{"compound": "ZnVF4", "space_group": "#109", "method": "hybrid DFT (HSE06)", "calculated band gap [eV]": 2.52}
{"compound": "Cs3RbMo2O8", "space_group": "P-3m1", "method": "hybrid DFT (HSE06)", "calculated band gap [eV]": 6.25}
{"compound": "MnSb2", "space_group": "Pnnm", "method": "DFT-LDA", "calculated band gap [eV]": 0.00}
{"compound": "K3Cu3As2", "space_group": "#166", "method": "DD-r2SCANH with spin-orbit coupling", "calculated band gap [eV]": 2.32}
{"compound": "Hg3Zn2Te5", "space_group": "#44", "method": "hybrid DFT (HSE06)", "calculated band gap [eV]": 0.73}
{"compound": "Cs2LiCoF6", "space_group": "P-3m1", "method": "hybrid DFT (HSE06)", "calculated band gap [eV]": 5.42}
{"compound": "LuNiC2", "space_group": "#38", "method": "DFT (r2SCAN)", "calculated band gap [eV]": 0.00}
{"compound": "NbCoGe", "space_group": "#216", "method": "DFT (r2SCAN)", "calculated band gap [eV]": 1.34}